{"compound": "LuLaRu6Si4", "space_group": "P6/mmm, No. 191", "method": "GGA-PBE", "remark": "doubtful", "electronic density of states near the Fermi level (within about 0.4 eV) [states/eV per atom]": 0.824}
{"compound": "VO2", "space_group": "Pmc21, No. 26", "system": "+4.5% biaxial strain in the (001) plane", "method": "LDA", "remark": "not the ground state", "electronic density of states near the Fermi level (within about 0.4 eV) [states/eV per atom]": 0.834, "maximum atom-resolved spin moment [μB]": 0.834}
{"compound": "CaPtGa", "space_group": "Pnma, No. 62", "system": "+1% uniaxial strain along [100]", "method": "GGA-PBEsol", "electronic density of states near the Fermi level (within about 0.4 eV) [states/eV per atom]": 0.536, "strain energy [meV atom⁻¹]": 0.561, "tension-positive uniaxial stress [GPa]": 0.775}
{"compound": "Mn", "space_group": "P4132, No. 213", "method": "GGA-PBE", "electronic density of states near the Fermi level (within about 0.4 eV) [states/eV per atom]": 1.544}
{"compound": "NbWMo2S8", "space_group": "Imm2", "system": "+1% biaxial strain in the (010) plane, other dimensions held", "method": "GFN1-xTB (tight binding)", "remark": "doubtful: it relaxed to a cell whose proportions differ from the given one's by over 8%", "electronic density of states near the Fermi level (within about 0.4 eV) [states/eV per atom]": 0.301, "strain energy [meV atom⁻¹]": 2.188, "average in-plane stress (σxx + σyy)/2 (tensile > 0) [GPa]": 1.778}
{"compound": "TaVN2", "space_group": "P-6", "system": "-1.5% uniaxial strain along [1-100]", "method": "GGA-PBE", "electronic density of states near the Fermi level (within about 0.4 eV) [states/eV per atom]": 0.246, "strain energy [meV atom⁻¹]": 3.035, "tension-positive uniaxial stress [GPa]": -6.023}
{"compound": "NbWSn2Se8", "space_group": "P3m1, No. 156", "system": "at 6 GPa", "method": "PBE+D3(BJ)", "electronic density of states near the Fermi level (within about 0.4 eV) [states/eV per atom]": 0.408}
{"compound": "Nb3Ru2Al7", "space_group": "Fmmm", "system": "-1.5% biaxial strain in the (100) plane", "method": "r²SCAN", "electronic density of states near the Fermi level (within about 0.4 eV) [states/eV per atom]": 0.646, "strain energy [meV atom⁻¹]": 7.406, "average in-plane stress (σxx + σyy)/2 (tensile > 0) [GPa]": -4.872}
{"compound": "MnFe2Pd9", "space_group": "P4/mmm", "method": "GGA-PBE", "electronic density of states near the Fermi level (within about 0.4 eV) [states/eV per atom]": 0.867, "electron spin polarization in an energy window around EF [%]": -32.50, "maximum atom-resolved spin moment [μB]": 3.828}
{"compound": "Zr2Co21B6", "space_group": "Fm-3m, No. 225", "method": "GGA-PBE", "electronic density of states near the Fermi level (within about 0.4 eV) [states/eV per atom]": 1.079, "electron spin polarization in an energy window around EF [%]": -46.18, "maximum atom-resolved spin moment [μB]": 1.650}
{"compound": "L11 CoPt", "system": "no spin", "method": "r²SCAN+rVV10", "electronic density of states near the Fermi level (within about 0.4 eV) [states/eV per atom]": 1.954, "total energy with respect to the ferromagnetically initialised solution [meV per Co atom]": 732.8}
{"compound": "WMoTe4", "space_group": "Pm", "method": "optB88-vdW", "electronic density of states near the Fermi level (within about 0.4 eV) [states/eV per atom]": 0.316}
{"compound": "Ti2VMoSi8", "space_group": "C222", "method": "LDA", "electronic density of states near the Fermi level (within about 0.4 eV) [states/eV per atom]": 0.362}
{"compound": "ZrHf7Si8", "space_group": "Pmmm, No. 47", "system": "at 8 GPa", "method": "LDA", "electronic density of states near the Fermi level (within about 0.4 eV) [states/eV per atom]": 0.470}
{"compound": "Hf3Zr3TiN7", "space_group": "I4mm, No. 107", "system": "-3.6% biaxial strain in the (100) plane", "method": "GGA-PBE", "electronic density of states near the Fermi level (within about 0.4 eV) [states/eV per atom]": 0.330, "strain energy [meV atom⁻¹]": 53.69, "average in-plane stress (σxx + σyy)/2 (tensile > 0) [GPa]": -21.27}
{"compound": "Ba4BiAs", "space_group": "Cmcm, No. 63", "system": "+2.25% biaxial strain in the (100) plane", "method": "GGA-PBE", "electronic density of states near the Fermi level (within about 0.4 eV) [states/eV per atom]": 0.613, "average in-plane stress (σxx + σyy)/2 (tensile > 0) [GPa]": 1.207}
{"compound": "RuMn3Te8", "space_group": "R-3, No. 148", "method": "GGA-PBEsol", "electronic density of states near the Fermi level (within about 0.4 eV) [states/eV per atom]": 0.703, "electron spin polarization in an energy window around EF [%]": -70.27, "maximum atom-resolved spin moment [μB]": 1.373}
{"compound": "Rh5B4", "space_group": "P63/mmc", "system": "at 2 GPa", "method": "LAK", "electronic density of states near the Fermi level (within about 0.4 eV) [states/eV per atom]": 0.303}
{"compound": "Ge3Si5C4", "space_group": "Pm, No. 6", "system": "-1.2% biaxial strain in the (100) plane", "method": "GGA-PBE", "electronic density of states near the Fermi level (within about 0.4 eV) [states/eV per atom]": 0.183, "average in-plane stress (σxx + σyy)/2 (tensile > 0) [GPa]": -2.236}
{"compound": "IrTe2", "space_group": "Pa-3, No. 205", "system": "+3% uniaxial strain along [111]", "method": "GGA-PBEsol", "electronic density of states near the Fermi level (within about 0.4 eV) [states/eV per atom]": 0.669}
{"compound": "Nb8C3N5", "space_group": "Pmmm, No. 47", "system": "+1.5% biaxial strain in the (001) plane", "method": "WC", "electronic density of states near the Fermi level (within about 0.4 eV) [states/eV per atom]": 0.431}
{"compound": "AgPd6AuSn4", "space_group": "C2/m, No. 12", "system": "-2% biaxial strain in the (001) plane", "method": "GGA-PBE", "electronic density of states near the Fermi level (within about 0.4 eV) [states/eV per atom]": 0.339}
{"compound": "LaNi2Zn", "space_group": "P63/mmc", "system": "-1.5% biaxial strain in the (10-10) plane", "method": "GGA-PBE", "electronic density of states near the Fermi level (within about 0.4 eV) [states/eV per atom]": 0.657, "strain energy [meV atom⁻¹]": 3.902, "average in-plane stress (σxx + σyy)/2 (tensile > 0) [GPa]": -2.402}
{"compound": "TaW3S8", "space_group": "Cm", "system": "+2% biaxial strain in the (100) plane, other dimensions held", "method": "PBE+D3(BJ)", "remark": "doubtful", "electronic density of states near the Fermi level (within about 0.4 eV) [states/eV per atom]": 0.217}